{"compound": "gaseous Mo(C6H6)(CO)3", "system": "name: (benzene)tricarbonylmolybdenum", "method": "binary-encounter-Bethe (BEB) theory on G0W0 levels//ωB97X-D3(BJ)", "remark": "not checked against measurements", "electron-impact TICS at 8 eV [Å²]": 0.412, "electron-impact TICS at 10 eV [Å²]": 1.74, "electron-impact TICS at 12 eV [Å²]": 3.11, "electron-impact TICS at 15 eV [Å²]": 5.65, "electron-impact TICS at 20 eV [Å²]": 11.6, "electron-impact TICS at 30 eV [Å²]": 20.4}